Computed values

formula	space group	case	functional	remark	nearest-neighbor distance averaged over all atoms [Å]	height difference between the highest and lowest nuclei in the film [Å]	smallest interatomic separation [Å]
(110) AsU surface	Pm-3m	film thickness 12.2 Å	DFT (PBEsol)	-	2.940	9.981	2.869
(100) NiPt8 surface	I4/mmm	film thickness 16.5 Å	DFT (PBEsol)	-	2.668	14.88	2.601
(110) AlFeMnTi surface	F-43m	film thickness 4.1 Å	DFT (PBEsol)	doubtful	2.348	2.500	2.293
(111) PuRh3 surface	Pm-3m	film thickness 6.8 Å	r2SCAN meta-GGA	-	2.719	4.968	2.690